La7Li8Ge10 (Cmmm, No. 65) | r²SCAN | occupation n_5d per La atom 2.1 | E_F-referenced center of mass of the occupied La 5d partial DOS -1.89 eV | occupation n_4f per La atom 0.1 | E_F-referenced center of mass of the occupied La 4f partial DOS -1.19 eV | occupation n_4s per Ge atom 1.4 | E_F-referenced center of mass of the occupied Ge 4s partial DOS -7.85 eV
PuCaF6 (R-3m, No. 166) | r2SCAN+U | occupation n_6d per Pu atom 1.1 | normalized first moment of the occupied Pu 6d projected density of states about the VBM -3.55 eV | occupation n_5f per Pu atom 4.6 | normalized first moment of the occupied Pu 5f projected density of states about the VBM -1.19 eV | occupation n_2p per F atom 5.6 | normalized first moment of the occupied F 2p projected density of states about the VBM -2.95 eV
C5H6N4O (P21/c) | r2SCAN+rVV10 | occupation n_2p per N atom 3.5 | normalized first moment of the occupied N 2p projected density of states about the VBM -4.41 eV
InY2Si (P21/m, No. 11) | r²SCAN | occupation n_4d per Y atom 2.0 | E_F-referenced center of mass of the occupied Y 4d partial DOS -1.75 eV | occupation n_5s per In atom 1.1 | E_F-referenced center of mass of the occupied In 5s partial DOS -5.76 eV | occupation n_5p per In atom 2.4 | E_F-referenced center of mass of the occupied In 5p partial DOS -2.14 eV
Mg2AcEu (P4/mmm, No. 123) | r²SCAN | occupation n_5d per Eu atom 1.9 | E_F-referenced center of mass of the occupied Eu 5d partial DOS -1.37 eV | occupation n_4f per Eu atom 6.9 | E_F-referenced center of mass of the occupied Eu 4f partial DOS -0.53 eV | occupation n_6d per Ac atom 2.9 | E_F-referenced center of mass of the occupied Ac 6d partial DOS -1.34 eV
L10 silver antimony telluride | r2SCAN+rVV10 | occupation n_4d per Ag atom 9.9 | E_F-referenced center of mass of the occupied Ag 4d partial DOS -4.12 eV | occupation n_5s per Sb atom 1.8 | E_F-referenced center of mass of the occupied Sb 5s partial DOS -9.28 eV | occupation n_5p per Sb atom 2.9 | occupation n_5s per Te atom 1.9
In2Mg9Ba (I41/amd, No. 141) | r²SCAN | occupation n_5p per Ba atom 6.0 | E_F-referenced center of mass of the occupied Ba 5p partial DOS -14.24 eV | occupation n_5s per In atom 1.7 | E_F-referenced center of mass of the occupied In 5s partial DOS -6.01 eV | occupation n_5p per In atom 3.9 | E_F-referenced center of mass of the occupied In 5p partial DOS -2.52 eV
WCo5Ga4 (P4/mmm) | r²SCAN | occupation n_4p per Ga atom 2.4 | E_F-referenced center of mass of the occupied Ga 4p partial DOS -4.79 eV
ScBa2F8 (C2/m, No. 12) | r²SCAN | occupation n_5p per Ba atom 5.9 | normalized first moment of the occupied Ba 5p projected density of states about the VBM -8.34 eV | occupation n_3d per Sc atom 1.0 | normalized first moment of the occupied Sc 3d projected density of states about the VBM -2.33 eV | occupation n_2p per F atom 5.6 | normalized first moment of the occupied F 2p projected density of states about the VBM -1.44 eV
Ni7La3Ge4 (C2/m, No. 12) | r²SCAN | occupation n_5d per La atom 2.4 | E_F-referenced center of mass of the occupied La 5d partial DOS -2.86 eV | occupation n_4f per La atom 0.2 | E_F-referenced center of mass of the occupied La 4f partial DOS -1.76 eV | occupation n_3d per Ni atom 8.9 | E_F-referenced center of mass of the occupied Ni 3d partial DOS -1.87 eV
ordered W0.5Mo0.5TeSe (P3m1, No. 156) | r2SCAN+rVV10 | occupation n_5p per Te atom 4.1 | normalized first moment of the occupied Te 5p projected density of states about the VBM -3.27 eV | occupation n_4p per Se atom 4.2 | normalized first moment of the occupied Se 4p projected density of states about the VBM -3.90 eV
AlDyGe (Cmcm, No. 63) | r²SCAN | occupation n_5d per Dy atom 2.3 | E_F-referenced center of mass of the occupied Dy 5d partial DOS -2.44 eV | occupation n_3p per Al atom 2.0 | E_F-referenced center of mass of the occupied Al 3p partial DOS -3.93 eV | occupation n_4s per Ge atom 1.3 | E_F-referenced center of mass of the occupied Ge 4s partial DOS -8.78 eV
Pt4ZrScSi2 (Amm2, No. 38) | r²SCAN | occupation n_3d per Sc atom 1.9 | E_F-referenced center of mass of the occupied Sc 3d partial DOS -2.74 eV | occupation n_4d per Zr atom 3.0 | E_F-referenced center of mass of the occupied Zr 4d partial DOS -3.12 eV | occupation n_5d per Pt atom 8.9 | E_F-referenced center of mass of the occupied Pt 5d partial DOS -4.28 eV
Nb2Am2O7 (Cmc21, No. 36) | r²SCAN | occupation n_6d per Am atom 0.9 | E_F-referenced center of mass of the occupied Am 6d partial DOS -5.94 eV | occupation n_5f per Am atom 6.6 | E_F-referenced center of mass of the occupied Am 5f partial DOS -0.62 eV | occupation n_4d per Nb atom 2.7 | E_F-referenced center of mass of the occupied Nb 4d partial DOS -6.35 eV
YCsGe2Cl8 (P-1, No. 2) | r2SCAN+rVV10 | occupation n_3p per Cl atom 5.4 | normalized first moment of the occupied Cl 3p projected density of states about the VBM -1.95 eV
Al3Pt4La2 (Cmce, No. 64) | r²SCAN | occupation n_5d per La atom 2.2 | E_F-referenced center of mass of the occupied La 5d partial DOS -3.16 eV | occupation n_4f per La atom 0.2 | E_F-referenced center of mass of the occupied La 4f partial DOS -2.55 eV | occupation n_5d per Pt atom 9.0 | E_F-referenced center of mass of the occupied Pt 5d partial DOS -3.84 eV
BiNaCs2 (Cmcm, No. 63) | r2SCAN+rVV10 | occupation n_5p per Cs atom 6.0 | normalized first moment of the occupied Cs 5p projected density of states about the VBM -9.68 eV | occupation n_6s per Bi atom 1.8 | normalized first moment of the occupied Bi 6s projected density of states about the VBM -9.00 eV | occupation n_6p per Bi atom 4.6 | normalized first moment of the occupied Bi 6p projected density of states about the VBM -0.38 eV
Mg2YCa (Fm-3m, No. 225) | r²SCAN | occupation n_4d per Y atom 2.6 | E_F-referenced center of mass of the occupied Y 4d partial DOS -0.99 eV
Sr(OH)I (strontium hydroxide iodide) (Pnma, No. 62) | r²SCAN | occupation n_2p per O atom 5.2 | normalized first moment of the occupied O 2p projected density of states about the VBM -2.41 eV | occupation n_1s per H atom 0.3 | normalized first moment of the occupied H 1s projected density of states about the VBM -5.16 eV | occupation n_5p per I atom 5.7 | normalized first moment of the occupied I 5p projected density of states about the VBM -1.05 eV
UAg2Cs2Te4 (C2/m, No. 12) | r2SCAN+rVV10 | occupation n_5p per Cs atom 6.0 | normalized first moment of the occupied Cs 5p projected density of states about the VBM -9.08 eV | occupation n_4d per Ag atom 9.9 | normalized first moment of the occupied Ag 4d projected density of states about the VBM -4.22 eV | occupation n_6d per U atom 2.4 | occupation n_5f per U atom 3.0
YLaSbO2 (I4mm, No. 107) | r²SCAN | occupation n_5d per La atom 1.4 | E_F-referenced center of mass of the occupied La 5d partial DOS -4.00 eV | occupation n_4f per La atom 0.2 | E_F-referenced center of mass of the occupied La 4f partial DOS -3.33 eV | occupation n_4d per Y atom 1.4 | E_F-referenced center of mass of the occupied Y 4d partial DOS -4.01 eV
Sc8Ge3PSe4 (R-3m, No. 166) | r²SCAN | occupation n_3p per P atom 4.1 | E_F-referenced center of mass of the occupied P 3p partial DOS -3.25 eV | occupation n_4p per Se atom 4.8 | E_F-referenced center of mass of the occupied Se 4p partial DOS -4.45 eV
NH4Ho(SO4)2·H2O (P21/c) | r²SCAN | occupation n_2p per N atom 4.2 | normalized first moment of the occupied N 2p projected density of states about the VBM -6.72 eV | occupation n_1s per H atom 0.4 | normalized first moment of the occupied H 1s projected density of states about the VBM -6.91 eV | occupation n_5d per Ho atom 1.2 | normalized first moment of the occupied Ho 5d projected density of states about the VBM -4.10 eV
ordered TiZnGa0.5Al0.5 (P-6m2, No. 187) | r²SCAN | occupation n_4p per Ga atom 3.1 | E_F-referenced center of mass of the occupied Ga 4p partial DOS -3.29 eV | occupation n_3p per Al atom 3.0 | E_F-referenced center of mass of the occupied Al 3p partial DOS -3.17 eV
AgHf2N (Cmcm, No. 63) | r²SCAN | occupation n_5d per Hf atom 2.8 | E_F-referenced center of mass of the occupied Hf 5d partial DOS -2.93 eV | occupation n_4d per Ag atom 9.7 | E_F-referenced center of mass of the occupied Ag 4d partial DOS -5.27 eV | occupation n_2p per N atom 4.0 | E_F-referenced center of mass of the occupied N 2p partial DOS -5.75 eV
AuPd2La6 (Immm, No. 71) | r²SCAN | occupation n_5d per La atom 2.2 | E_F-referenced center of mass of the occupied La 5d partial DOS -1.49 eV | occupation n_4f per La atom 0.1 | E_F-referenced center of mass of the occupied La 4f partial DOS -1.64 eV | occupation n_4d per Pd atom 9.2 | E_F-referenced center of mass of the occupied Pd 4d partial DOS -3.62 eV
InCo2Sc8 (C2/m, No. 12) | r²SCAN | occupation n_3d per Sc atom 1.8 | E_F-referenced center of mass of the occupied Sc 3d partial DOS -1.35 eV | occupation n_3d per Co atom 7.9 | E_F-referenced center of mass of the occupied Co 3d partial DOS -1.96 eV | occupation n_5s per In atom 1.3 | E_F-referenced center of mass of the occupied In 5s partial DOS -5.87 eV
ZnBaS2 (Pnma, No. 62) | r2SCAN+rVV10 | occupation n_5p per Ba atom 6.0 | normalized first moment of the occupied Ba 5p projected density of states about the VBM -12.12 eV | occupation n_3d per Zn atom 10 | normalized first moment of the occupied Zn 3d projected density of states about the VBM -6.36 eV | occupation n_3p per S atom 5.4 | normalized first moment of the occupied S 3p projected density of states about the VBM -1.94 eV
Ag3CoTi8 (P4/mmm, No. 123) | r²SCAN | occupation n_3d per Ti atom 2.9 | E_F-referenced center of mass of the occupied Ti 3d partial DOS -1.38 eV | occupation n_3d per Co atom 7.8 | E_F-referenced center of mass of the occupied Co 3d partial DOS -2.41 eV | occupation n_4d per Ag atom 9.7 | E_F-referenced center of mass of the occupied Ag 4d partial DOS -5.40 eV
SrTiAs2O8 (P-3, No. 147) | r²SCAN | occupation n_2p per O atom 5.0 | normalized first moment of the occupied O 2p projected density of states about the VBM -2.43 eV
C16H14INS (P-1) | r2SCAN+rVV10 | occupation n_2p per C atom 2.8 | normalized first moment of the occupied C 2p projected density of states about the VBM -5.43 eV | occupation n_1s per H atom 0.7 | normalized first moment of the occupied H 1s projected density of states about the VBM -6.33 eV | occupation n_2p per N atom 2.8 | normalized first moment of the occupied N 2p projected density of states about the VBM -6.42 eV
Ni3FeZr2 (R-3m, No. 166) | r²SCAN | occupation n_4d per Zr atom 3.2 | E_F-referenced center of mass of the occupied Zr 4d partial DOS -2.47 eV | occupation n_3d per Fe atom 6.6 | E_F-referenced center of mass of the occupied Fe 3d partial DOS -3.23 eV | occupation n_3d per Ni atom 8.8 | E_F-referenced center of mass of the occupied Ni 3d partial DOS -2.48 eV